DFT results

The (112̄0) surface plane of CaMgCu₂P₂ (space group P3̄m1, trigonal) (5.9 Å film) was studied in r²SCAN, where its electron affinity equals 3.73 eV.
Within r²SCAN, the (100) surface plane of Ba₂MgAs₂ (space group Cmc2₁, orthorhombic) (4.5 Å film) is found to have an electron affinity of 1.19 eV.
Within TPSS, the (100) surface plane of KBiO₂ (space group C2/c, monoclinic) (12.8 Å film) is found to have an electron affinity of 2.93 eV.
The (110) surface plane of barium hexafluorosilicate (space group Fm3̄m, cubic) (12.1 Å film) was studied in HISS+SOC, where its electron affinity equals 1.95 eV.
A sheet of Hf₃S₂SeTe₃ (space group R3, rhombohedral) (4 layers) was studied in mBEEF, where its electron affinity equals 4.92 eV.
The (110) surface of InAlP2 (space group I-42d) (4.0 Å film) was studied in PBEsol, where its electron affinity equals 3.79 eV.
A sheet of SnWMoS₆ was studied in r²SCAN, where its electron affinity equals 5.48 eV.
Within HSE06, the (001) surface of Pb2SnS3 (space group Pmmn) (11.8 Å film) is found to have an electron affinity of 3.00 eV.
The (001) surface plane of roterbärite (CuPdBiSe₃) (13.3 Å film) was studied in HSE06, where its electron affinity equals 4.22 eV.
The (100) surface of AgPbSeF (space group P4/nmm) (4.1 Å film) was studied in r²SCAN, where its electron affinity equals 2.99 eV.
Within LDA, the (110) surface of Ga2AsSb (space group Pmn21) (8.1 Å film) is found to have an electron affinity of 4.24 eV.
The (10-10) surface of SnHgS2 (space group P-3m1) (12.6 Å film) was studied in r2SCAN+D3(BJ)-ATM, where its electron affinity equals 5.15 eV.
The (100) surface plane of LiCl₂ (space group P1̄, triclinic) (7.0 Å film) was studied in r²SCAN, where its electron affinity equals 4.30 eV.
The (010) surface plane of gallium niobate (space group Pnc2, orthorhombic) (9.3 Å film) was studied in TASK, where its electron affinity equals 4.80 eV.
A (110) film of BAs (about 12 Å thick) was studied in HSE06, where its electron affinity equals 4.66 eV.
The (100) surface plane of La₂Mn₂O₃Se₂ (space group I4/mmm, tetragonal) (4.0 Å film) was studied in r²SCAN (remark: not the ground state), where its electron affinity equals 3.11 eV.